Simulation summary

compound, case, functional, remark, PL band width W(0 K) for electron capture by the +4 state [eV], photoluminescence linewidth at 0 K for recombination of a valence-band hole with the defect in charge state +3 [eV]
3C-SiC, "silicon self-interstitial, total magnetic moment 0 μB for q = +4 and 1 μB for q = +3", DD-r2SCAN, such values missed their lab check, 0.27, 0.31